{"compound": "monoclinic V₂O₃", "method": "HSE06, on the structure from r2SCAN+U, of the electrons alone, at long wavelengths", "birefringence Δn": 0.138, "refractive index": 2.387}
{"compound": "tetragonal Cu₂GaBS₄", "space_group": "I-4, tetragonal", "method": "HSE06", "calculated smallest direct band-gap energy E_g,dir [eV]": 3.05, "calculated band gap including spin-orbit coupling [eV]": 3.05}
{"compound": "monoclinic NaP₄N₇", "space_group": "C2/c, monoclinic", "system": "(2 0 1) face", "method": "r²SCAN", "remark": "perhaps lowered by a distortion", "surface energy σ [J/m2]": 1.60}
{"compound": "Zn2Sn2Sb3P", "space_group": "C2", "method": "r²SCAN", "volumetric mass density [g/cc]": 5.47, "energy relative to the most stable decomposition products [meV/atom]": 22, "crystal binding energy relative to isolated atoms [eV per atom]": 2.69}
{"compound": "cubic MnGa₄", "space_group": "Im-3m, cubic", "method": "r²SCAN", "heat of formation [eV per atom]": -0.14}
{"compound": "Zn2SiTe4", "space_group": "I-42m", "system": "(101) surface", "method": "r2SCAN+rVV10", "surface energy σ [J/m2]": 0.38}
{"compound": "DyAlO₃ perovskite", "method": "r²SCAN", "modulus of elasticity in shear [GPa]": 127, "Young's modulus (Y) [GPa]": 317}
{"compound": "pyrochlore Ho₂Sn₂O₇", "method": "HSE06, with a core hole", "largest O 1s core-level shift between sites in HSE06 [eV]": 0.12}